Simulation summary

With r2SCAN, from the Fermi surface, we obtain for YPdIn2 in Cmcm, No. 63 a direction-averaged plasma frequency of 3.67 eV. Calculations on BaCeO3 in Imma with r2SCAN yield a D_calc of 6.30 g/cc, an energy above the convex hull of competing phases of -38 meV/atom and an atomization energy per atom of 6.33 eV atom⁻¹. Experiment gives BaCeO3 (perovskite type, Pnma) a density of 6.355 g/cm³ (X-ray cell volume). With r2SCAN+rVV10, we obtain for CaCdSb2 in P21/m, No. 11 an average volume per atom of 27.2 A^3/atom. With r2SCAN, we obtain for LiPd4In3 in Im-3m, No. 229 a D_calc of 9.70 g/cc, an energy above the convex hull of competing phases of 4 meV/atom, an atomization energy per atom of 3.75 eV atom⁻¹ and a DOS(EF) of 0.34 per eV per atom. With r2SCAN, we obtain for Sb2O3 in P21/c an enthalpy of formation of -1.38 eV atom⁻¹. Measurements on Sb2O3 (II, octahedral, Fd-3m) find a formation enthalpy of -166.6 kcal/mol (298 K). Calculations on NaCu5S3 in P6322, No. 182 with a learned potential, at 300 K with vibrations, on a structure that the potential relaxed and DFT didn't yield a vibrationally corrected equilibrium volume at room temperature (machine learning interatomic potential) of 16.78 A^3/atom. Calculations on Mg2VN3 in Cmc21 with evGW0 from r2SCAN yield a lowest direct quasiparticle bandgap at the evGW₀ level of 4.05 eV. Calculations on AgBe3AlS5 in P31m with r2SCAN yield an average volume per atom of 16.1 A^3/atom.